Calculated properties

Calculations on a (105)-oriented surface of La4O5Te [I-4m2] with r2SCAN (remark: may be polar) yield a surface energy σ of 0.69 J m⁻².
With r²SCANh, we obtain for Mg15AlSi15BAs24P8 [P1] a magnetic moment per atom of 0.00 Bohr magnetons per atom.
Calculations on the (210) surface of V5Mn2Ru [P4/mmm] with r2SCAN yield a surface energy σ of 2.80 J m⁻².
With DD-RSH-CAM with spin-orbit coupling, we obtain for RaWS4 [I41/acd] a calculated band gap of 3.88 eV.